Calculated properties

Within r²SCAN, Y substituting for La (next to 3 S and 3 Se) in La8AsSe4S3 (R-3m) (1 in 16) (remark: doubtful) is found to have a lattice constant c of 20.98 Å. Within GGA-PBEsol, MgLa2Zn4Si3 (C222) is found to have a lattice constant c of 10.63 Å. Ir substituting for Pt in HfPtGe (P31m) (1 in 9) was studied in r²SCAN, where its lattice constant c equals 3.887 Å and its change in volume per atom equals -0.108 %. Within GGA-PBEsol, monoclinic arsenic (As) (C2/m) is found to have a lattice constant c of 2.698 Å, a density of 6.369 g/cm³, a mean distance to the nearest neighbour of 2.691 Å and a mean distance from As to its 6 nearest neighbours of 2.693 Å. As measured, As (grey α, R-3m) has a density of 5.778 g/cm³ (298 K).